According to DFT-PBEsol, antipolar orthorhombic (Pbca) HfO2 with Te on 6.25% of the cation sites (stress-free, one quasi-random Hf30Te2O64 cell) (remark: not checked against measurements) has an energy relative to the polar Pca21 phase of -8.0 meV per formula unit.
At the r2SCAN+rVV10//rev-vdW-DF2 level, the reaction Al(N(CH3)2)(EtCp)* → Al(N(CH3)2)* + (EtCp)* on Al/Ir-terminated IrAl(110) (remark: this method puts whole depositions too far uphill) shows a reaction energy (each species adsorbed separately) of 0.05 eV.
At the DFT-PBEsol level, wurtzite Zn$_{0.67}$Mg$_{0.33}$O with zirconium substituted on 2.08% of cation sites and a compensating cation-vacancy concentration of 2.08% of cation sites (fully relaxed, single Zn$_{30}$Mg$_{16}$ZrO$_{48}$ SQS) (remark: not checked against measurements) shows a lattice constant a of 3.270 Å and a lattice constant c of 5.110 Å.
According to DLPNO-CCSD(T)/CBS//B3LYP-D4 plus ωB97M-V/SMD solvation, the aqueous cleavage of the Si-Si bond of Si(OH)F2-SiH3 (a cluster model of silicon) by water (3 further explicit waters, in pure water, associative path) (remark: this method missed its lab check) has a Gibbs energy of the reactant complex relative to the separated reactants (25 °C) of 16.9 kJ/mol, a Gibbs energy of the first transition state relative to the separated reactants (Si-O forms and 2 H transfers, 25 °C) of 69.4 kJ/mol, a Gibbs energy of the intermediate relative to the separated reactants (adduct, 25 °C) of 44.9 kJ/mol, a Gibbs energy of the second transition state relative to the separated reactants (Si-Si breaks and 3 H transfers, 25 °C) of 107.8 kJ/mol and a Gibbs energy of the product complex relative to the separated reactants (25 °C) of -102.7 kJ/mol.
According to DFT-r2SCAN, cobalt at the coincidence-lattice interface of rhodium (111) with the tantalum-terminated (0001) face of WC-type TaN (one solute atom per 1.00 nm², with TaN strained 1.5% and 1.5% to fit a 16:13 surface-cell match at 13.9° rotation) (remark: not checked against measurements; an idealized interface, with no sites tried inside the TaN) has a segregation energy from a substitutional site in bulk Rh (negative if bound) (most stable site) of -0.03 eV.
At the ωB97M-V//ωB97X-D3(BJ) level, gaseous ZrMeF⁻ (anion of: fluoro(methyl)zirconium) shows a ground-state spin multiplicity of 2.
According to rev-vdW-DF2 on r2SCAN+rVV10 geometries, the reaction Si-Si + NH3 → Si-NH2 + H-Si of one molecule with one Si-Si bond in amorphous SiOₓ with x = 1.5 (modelled as Si44O66) (at one 2.33 Å bond picked as typical, with the attacked Si bonded to 3 O and 1 Si, and the leaving Si to 1 O and 3 Si at angles of 104°, 108° and 114° to the bond) (remark: barely checked against measurements; the glass is a bond-switching model; other bonds change too; probably about 0.2 eV too low, to judge by coupled cluster on molecules; the highest of 2 saddles) has a transition-state energy (relative to the free gas and the empty glass) of 2.40 eV.
At the DFT-HSE06 level, wurtzite ZnO with titanium substituted on 4.17% of cation sites and a compensating cation-vacancy concentration of 4.17% of cation sites (fully relaxed, single Zn$_{44}$Ti$_{2}$O$_{48}$ SQS) (remark: not checked against measurements) shows an electromechanical coupling kt² of 7.8 %.